Computed values

[hybrid DFT (HSE06)] wurtzite GaN, Vac_N-O_N associate, charge +1, spin 1/2, about Cs symmetry, nucleus: Ga with 2 N at 1.96 Å and 1 O at 2.10 Å, with the most spin: ⁶⁹Ga quadrupole coupling constant = 49.0 MHz, η = 0.05, atomic spin population (Voronoi partitioning) = 0.223 electrons, s contribution to the site's PAW-sphere spin magnetisation = 0.090 electrons, net p-electron spin within the atom's projector augmented-wave sphere = 0.062 electrons, d contribution to the site's PAW-sphere spin magnetisation = 0.002 electrons